DFT results

Task: estimate the PBEsol result for monoclinic titanium orthosilicate [P2] (shear strain of +3% between the [100] and [001] directions).
Answer: mean nearest-neighbour distance 1.676 Å, distance from oxygen to the closest atom in its first coordination shell 1.625 Å and longest O–X distance (X = first-shell neighbor) 1.818 Å